First-principles data

r2SCAN+rVV10 run on bilayer of GaSe-type GaInS2 (S-Ga-In-S from the bottom) on HfSe2 sliding from AbC AbbA to AbC BccB stacking, stacking order: bottom → top, anions: uppercase, in-plane lattices: strained to match (remark: not checked against measurements) finished: in-plane lattice constant = 3.728 angstrom, ε_biax(HfSe2 layer) = -0.54 %, biaxial strain of the GaSe-type GaInS2 (S-Ga-In-S from the bottom) layer = 0.51 %, magnitude of the electrostatic potential step across a lone GaSe-type GaInS2 layer on this lattice = 0.381 V, change in the electrostatic potential rise from the vacuum below to the vacuum above = -33.4 mV, reversible 2D polarisation P_⊥ (half the absolute change in perpendicular dipole moment per unit area) = 0.148 pC/m
B3LYP-D4/C-PCM with no outer waters run on aqueous species Ag(C2H3O2)2⁻, linear, singlet, ligand bound by 2 carboxyl O; ligand, in any protonation state: acetate finished: largest harmonic vibrational wave number ν̃ = 3159 1/cm
r2SCAN on r2SCAN+rVV10 geometries run on amorphous Al2O3 surface at a coverage of 7.2 OH per nm², C atom (bonded to H and 2 C; C-C 1.41 Å; one of 3 alike) of adsorbed MgCp2 (with a ligand detached from its metal), θ = 0.90 nm⁻² (remark: one small patch, and a learned potential made the glass; the surface is metastable, as it has a lower form; partly dissociated, with a bond stretched by over 18%; a bond of the surface opens) finished: Bader charge on C in the ground state = 0.01 e, QTAIM charge of C in the presence of the core hole, including the hole's charge = -1.24 e, increase in the adsorbate's Bader electron population with the core hole (an overestimate of the charge transfer) = 0.11, spread of the C 1s initial-state shifts across like atoms (highest minus lowest) = 0.14 eV
RPBE//rev-vdW-DF2 run on Al(CH3)3* decomposition into Al(CH3)2* and CH3* on the Rh(111) surface carrying 1.9 acac groups per nm², 1.57 nm² cell, acac: acetylacetonate finished: apparent activation barrier, referenced to the gas-phase reactant = -0.04 eV
rev-vdW-DF2 run on clean Ir(111) single-crystal surface, ordered monolayer of the thiol C10H5F17S (R-SH → RS* + ½ H2, R = 1H,1H,2H,2H-perfluorodecyl), 2.62 molecules per square nanometre, with 1 in the computational cell finished: count of tail torsion angles in the gauche state = 0 per cell, mean number of adsorbate–substrate bonds = 3 per molecule, average length of the bonds between the molecule's sulfur and surface iridium = 2.56 angstrom
PBEsol run on Sr-doped rock-salt CaO (4 Sr replacing Ca in 16 formula units), one quasi-random cell, stress-free, space group Fmm2, pseudocubic axes a ≤ b ≤ c (remark: not checked against measurements) finished: length of lattice vector a = 4.859 angstrom, b-axis lattice constant = 4.859 angstrom, length of lattice vector c = 4.868 angstrom, formula-unit volume = 28.73 Å^3, largest deviation of α, β or γ from 90° = 0.1 deg
PBEsol on rescaled r2SCAN geometries run on molybdenum (No. 229), substitutional-interstitial Si-H pair (Si on the Mo site), 108 atoms in the defect-free supercell (remark: not checked against measurements; only an order of magnitude, with no vibrational entropy) finished: log10 of the equilibrium association constant K = [XY]/([X][Y]) in dilute solution at 100 °C (pair and free-solute concentrations per host atom) = 1.6, log10 of the equilibrium association constant K = [XY]/([X][Y]) in dilute solution at 400 °C (pair and free-solute concentrations per host atom) = 1.4
r2SCAN on HSE06 geometries run on β-silicon nitride (No. 176), complex formed by a substitutional Ti impurity at the Si site and a substitutional Mg impurity at the Si site (TiSi–MgSi), charge -1, spin 1/2, about C1 symmetry, nucleus: Si with 4 N at 1.73 to 1.74 Å, 3.33 Å from the atom with the most spin (remark: the isotropic part lacks core polarization) finished: A_iso(²⁹Si) = 4.19 MHz, axial spin-dipolar term b of the ²⁹Si A-tensor (A∥ = a_iso + 2b) = -0.58 MHz
r2SCAN run on RuTi (No. 221), vacancy-mediated migration of Os, occupying the Ru lattice site, associated with a missing Ru atom finished: net Bader charge of the Os atom in the transition state = -1.40 e, Os magnetic moment at the saddle point = 0 μB, V_rel (saddle point) = 2.5 Å^3, shortest Os–Ti separation in the transition-state geometry = 2.37 angstrom
HISS run on O vacancy near the interface of SiO2 on Si0.5Ge0.5(001) strained to Si, 5.7 Å into the amorphous SiO2 from interface 1, total charge 0, reaction: Si-Si + H2 → Si-H + H-Si (remark: one path at one site in one model; not checked against measurements) finished: activation energy for the reverse reaction, E_a,r = 4.00 eV
harmonic transition-state theory on r2SCAN+rVV10//rev-vdW-DF2 run on elementary step AlH2Cl* → AlH2* + Cl* on the Al/Cu-terminated θ-CuAl2(101) surface (remark: the same calculation in rev-vdW-DF2 missed its lab check on barriers) finished: log10 k_fwd (s⁻¹) at 200 °C = 11.4, log10 k_fwd (s⁻¹) at 300 °C = 11.6, log10 k_fwd (s⁻¹) at 400 °C = 11.8, log10 k_b (s⁻¹ per site, unit coverages) at 300 °C = 11.1, log10 of the reactive sticking probability at 300 °C = 0.0
LAK on r2SCAN geometries run on amorphous In-Zn mixed oxide with a molar In-to-Zn ratio of 1:3, O atom (bonded to 2 In and 2 Zn; 2.92 Å from the defect) at an O vacancy holding one H (charge +1; as H on metal; the missing O was bonded to 4 Zn; nearest metals Zn at 1.9 Å, Zn at 2.0 Å, Zn at 2.0 Å, Zn at 3.0 Å and Zn at 3.5 Å) (remark: such values missed their lab check; a learned potential made the glass; the sign means little, as η is near 1) finished: NQCC C_Q for ¹⁷O = -2.20 MHz
HSE06 run on zinc-blende GaAs (F-43m), S on As's site next to Sn on Ga's site, in its lowest form at each charge finished: lowest eigenvalue of the elastic dipole tensor in charge state 0 (positive for lattice expansion) = 1.0 eV, intermediate eigenvalue of the elastic dipole tensor in charge state 0 (positive for lattice expansion) = 1.0 eV, maximum eigenvalue of the elastic dipole tensor P_ij for q = 0 (positive = expansive) = 12.7 eV
HSE06 on r2SCAN geometries run on an extra Au atom in hydrogenated amorphous silicon carbonitride (SiCN:H) with 39% H, charge +1, Fermi level at mid-gap, mean over cells' lowest sites (remark: not checked against measurements; the glass is a bond-switching model) finished: dissolution energy with respect to a free Au atom = -0.77 eV
r2SCAN with semicore states run on amorphous In-Ga mixed oxide with a molar In-to-Ga ratio of 3:1, In atom (bonded to 5 O at 2.07 to 2.19 Å), defect-free, melt-quenched sample 7 (remark: such values missed their lab check, which had only other elements; a learned potential made the glass) finished: ¹¹⁵In NMR quadrupolar coupling parameter C_Q = 384 MHz
r2SCAN run on single Mg interstitial in a-C:H with 36% H content, charge state q = 0, lowest-energy site per supercell, averaged over supercells (remark: this method missed its lab check; the glass is a bond-switching model) finished: distance from Mg to its nearest neighbor = 1.93 angstrom
LAK on r2SCAN geometries run on amorphous In-Zn oxide (In:Zn = 5:1), In atom (bonded to 5 O; to 6 O without the defect; 2.52 Å from the defect) at an O vacancy (charge +2; the missing O was bonded to 3 In and 1 Zn; nearest metals Zn at 2.1 Å, In at 2.4 Å, In at 2.5 Å, In at 2.6 Å and In at 3.1 Å) (remark: such values missed their lab check, which had only other elements; a learned potential made the glass) finished: ¹¹⁵In NMR quadrupolar coupling parameter C_Q = 243 MHz
HSE06 run on monoclinic HfO2 (P21/c), Ca on Hf's site next to S on O's site, charge -1, spin 1/2, on the O site with 3 Hf at a mean 2.08 Å, about C1 symmetry, nucleus: O with 3 Hf at 2.05 to 2.25 Å and 1 S at 2.35 Å, 2.35 Å from the atom with the most spin (remark: this charge is never the stable one) finished: ¹⁷O A_iso = -56.6 MHz, anisotropic ¹⁷O hyperfine coupling constant b (A∥ = a + 2b) = -45.1 MHz, C_Q(¹⁷O) = -2.86 MHz, asymmetry parameter of the electric-field-gradient (EFG) tensor = 0.31, Voronoi atomic spin population ρ = 0.267 electrons, s-projected spin magnetization within the atom's PAW sphere = 0.008 electrons
ωB97M-V/SMD//B3LYP-D4 run on first transition state in the aqueous oxidation of the Ge-Ge bond of Ge(OGeH3)(GeH3)2-GeH3 (a cluster model of germanium under its native oxide) by peracetic acid, 3 further explicit waters, etchant at 1 mol/L, multistep oxidation; at this point: Ge-O forms finished: Wiberg bond index of the Ge–Ge bond to the leaving group = 0.96, charge of the central Ge in Knizia's intrinsic atomic orbital scheme = 0.38 e, net atomic charge of the leaving Ge from IAO population analysis = 0.31 e, Ge-O Wiberg bond order (forming bond) = 0.05
r2SCAN with half a core hole run on amorphous Ga2O3, O atom (neighbours Ga at 1.84 Å (which has 4 O), Ga at 1.86 Å (5 O), Ga at 2.04 Å (5 O)), defect-free, quenched sample 5, 1 eV broadening, energy scale calibrated to ZnO's measured peak (remark: not checked against measurements; a learned potential made the glass) finished: O K-edge σ_abs at peak 1 of 3 = 1.38 Mb, O K-edge XAS intensity at the top of peak 2 of 3 (as a cross section) = 0.87 Mb, O K-edge absorption cross section at the 3rd of 3 peaks = 0.94 Mb
HSE06 ΔSCF on r2SCAN+rVV10 geometries run on bare monoclinic ZrO2(-111), F atom (bonded to W; F-W 1.85 Å) of intact adsorbed WF6, coverage 0.75 per nm² (remark: not checked against measurements; at best metastable, as a reacted form is lower; less sure, as electrons probably drifted into a level that the hole pulls down) finished: F 1s binding energy minus that of F bonded to W in gaseous WF6 = -2.80 eV
HSE06-D3(BJ)//r2SCAN+rVV10 run on H/Ge(111) at a coverage of one H on every top-layer Ge atom, etch step (*Ge)SiH2(OH) + HCl(g) → *GeH + SiH2Cl(OH)(g) (HCl breaking the last Si-Ge back bond), cell area 1.25 nm² (remark: not checked against measurements) finished: adsorption energy E_ads before reaction (negative = exothermic) = -0.34 eV, ΣE(isolated products) − ΣE(isolated reactants) = -0.48 eV, relative energy of the adsorbed product state (separated reactants = 0) = -0.78 eV, desorption energy E_des of the volatile product = 0.30 eV
r2SCAN with semicore states run on amorphous In-Zn mixed oxide with a molar In-to-Zn ratio of 2:1, O atom (bonded to 3 In at 2.14 to 2.18 Å), defect-free, melt-quenched sample 7 (remark: such values missed their lab check; a learned potential made the glass) finished: NQCC C_Q for ¹⁷O = 4.30 MHz
harmonic transition-state theory on rev-vdW-DF2 run on step TiF4* + H* -> TiF3* + HF* on Si-terminated C54 TiSi2(111) at 17.6 H per nm² precoverage, supercell area of 1.36 nm² (remark: this method missed its lab check on clean surfaces' barriers; the surface itself rearranges; the layer has a lower arrangement that the search missed; the barrier may be too high, as the path starts above the reactants' lowest state; the layer rearranges into a higher form than its reference, and a lower one may exist; the search may have missed a lower arrangement of the layer; may include a further rebuilding of the surface; a lower path, on which other bonds change too, may exist; the barrier may be too low, as DFT didn't follow the whole path; may be too fast, as any rise to the separated fragments isn't counted) finished: base-10 logarithm of the per-site forward rate constant in s⁻¹ at 200 °C and unit coverages = -18.3, base-10 logarithm of the per-site forward rate constant in s⁻¹ at 300 °C and unit coverages = -13.1, base-10 logarithm of the per-site forward rate constant in s⁻¹ at 400 °C and unit coverages = -9.4